First-principles data

Formula	Symmetry	Theory	Elastic tensor component C44 [GPa]	Elastic tensor component C55 [GPa]	Elastic tensor component C66 [GPa]
Ti4In	Immm	r²SCAN	91.7	11.4	94.0
Cu2InS3	Fdd2	r²SCAN	39.0	38.2	14.8